Simulation summary

crystal & symmetry & case & method & remark & result & expt. \\
\hline
MnRh$_3$B$_2$C$_2$ & P$\bar{6}$m2, #187 & under uniaxial strain of -2.4% in the [0001] direction & LDA & - & near-Fermi-level density of states (DOS, window half-width ≈ 0.2 eV) 0.286 states/eV per atom; energy relative to the unstrained structure 1.952 meV atom⁻¹; uniaxial stress (tension positive) -2.528 GPa & - \\
wurtzite copper(I) chloride & P6$_3$mc, #186 & - & PBEsol & - & unit cell dimension a 3.732 Å; length of lattice vector c 6.209 Å; crystal density 4.391 g/cm3; average nearest-neighbor distance ⟨d$_{NN}$⟩ 2.283 Å & a = 3.91, c = 6.42 Å (wurtzite, 298 K); CuCl (F-43m): density 4.15 g/cm³ \\
ordered Sc$_{0.5}$Ga$_{0.5}$N & P3m1, #156 & (11$\bar{2}$0) plane strained biaxially by -1% & PBE & without LO-TO splitting & top zone-centre optical mode 607 cm-1 & - \\
Pb$_3$Sn$_2$TiO$_9$ & Pm, #6 & - & r2SCAN & - & ⟨d⟩ from the Sn site to its 6 NNs 2.057 Å & - \\
NbCoAl$_2$ & P4/mmm, #123 & - & PBE & doubtful & net magnetic moment μ 0.16 μ_B/atom & - \\
elpasolite-type Cs$_2$AgInF$_6$ & - & under uniaxial strain of -1.5% in the [001] direction & r2SCAN & - & V/N 18.5 A^3/atom & - \\
WTa$_3$Si$_2$Ge$_2$ & Pm, #6 & - & r2SCAN & - & theoretical band-gap energy 0.00 eV & - \\
HfZrNb2N4 & Pmm2 & +1% biaxial strain in the (001) plane & r2SCAN & - & theoretical band-gap energy 0.00 eV & - \\
Ti2N2O & Cmc21 & -1% uniaxial strain along [001] & PBE & - & unit cell dimension a 10.11 Å; length of lattice vector b 6.073 Å; length of lattice vector c 5.408 Å; crystal density 2.795 g/cm3; average nearest-neighbor distance ⟨d$_{NN}$⟩ 1.858 Å; shortest bond length from N to its first coordination sphere 1.908 Å & - \\
Li2AuGa & F-43m & at 15 GPa & LDA & - & near-Fermi-level density of states (DOS, window half-width ≈ 0.2 eV) 0.254 states/eV per atom; average Fermi velocity 11.41 10⁵ m/s & - \\
L21 YCu$_2$In & - & - & r2SCAN & - & theoretical band-gap energy 0.00 eV & - \\
ZnCd2F2Br4 & P4/mmm & - & PBEsol & - & V/N 27.0 A^3/atom & - \\